crystal & space group & method & result \\
\hline
Sc3Au5 & P4/mmm & DFT (r2SCAN) & average QTAIM charge of Sc 1.69 e; average QTAIM charge of Au -1.01 e \\
SrBeNpN3 & P21/m & DFT (r2SCAN) & cell volume per atom 14.5 Å3/atom \\
Au2InAl2 & P63/mmc & DFT (r2SCAN) & interband imaginary permittivity ε″ at 0.5 eV 74; interband imaginary permittivity ε″ at 0.75 eV 59; interband imaginary permittivity ε″ at 1 eV 50; interband imaginary permittivity ε″ at 1.25 eV 25; interband imaginary permittivity ε″ at 1.5 eV 14; interband imaginary permittivity ε″ at 2 eV 14 \\
NaCuIn2Te4 & I-4 & r²SCAN+rVV10 & hole effective mass mh* in the (001) plane 0.85 m₀; hole effective mass along the c axis 0.87 m₀ \\
Mg2GeS4 & Pnma & DFT (r2SCAN) & electron effective mass 0.63 m₀ \\
ScNi4Pt & F-43m & r²SCAN + SOC & orbital contribution to the Sc magnetic moment with spins oriented along the a axis -0.003 Bohr magnetons; orbital contribution to the Ni magnetic moment with spins oriented along the a axis 0.025 Bohr magnetons; orbital contribution to the Pt magnetic moment with spins oriented along the a axis 0.067 Bohr magnetons \\
Co3Pd & P63/mmc & DFT (r2SCAN) & bulk elastic modulus 204 GPa \\
TlCr(PO4)2 & R-3 & r²SCAN+U & electronic density of states N(EF) with SO coupling 0.30 per eV per atom \\
Na3Pm2AcSe6 & C2/m & r²SCAN+rVV10 & out-of-plane hole effective mass (⊥ ab) 0.61 m₀; mh* (∥ a) 2.2 m₀; effective mass of holes in the b direction 2.3 m₀ \\
Zr2AlC & R-3m & DFT (r2SCAN) & Drude plasma energy ħΩ_p 4.03 eV; RMS Fermi velocity 6.14 ×10⁵ m/s; ρλ 18.8 ×10⁻¹⁶ Ω m²; lowest free-carrier plasma energy 2.36 eV; Drude plasma energy (maximum over directions) 4.64 eV; figure of merit ρλ along the optimal transport axis 14.1 ×10⁻¹⁶ Ω m² \\
EuZnGeS4 & Fddd & DFT (r2SCAN) & average QTAIM charge of Eu 1.60 e; average QTAIM charge of Zn 0.94 e; average QTAIM charge of Ge 1.37 e; average QTAIM charge of S -0.98 e \\
TiGaAl & Cmcm & DFT (r2SCAN) & DOS(EF) 0.56 per eV per atom \\